Simulation summary

1. bilayer of BiTeI (Te-Bi-I from the bottom) on BiTeI (I-Bi-Te from the bottom) in AcB BaC stacking, stacking sequence read from the bottom up, capital letters denote anions: LDA (remark: not checked against measurements) E − E(AcB CbA) 96.15 meV per unit cell, vertical separation between the closest atomic planes of neighboring layers 3.824 Å
2. bilayer of BiTeBr (Te-Bi-Br from the bottom) on BiTeBr (Br-Bi-Te from the bottom) midway between AcB CbA and AcB AcB stacking, stacking sequence read from the bottom up, capital letters denote anions: HSE06-D3(BJ) on r²SCAN+rVV10 geometries (remark: not checked against measurements; sensitive to the layer spacing, which this method didn't relax) E − E(AcB CbA) 20.93 meV per unit cell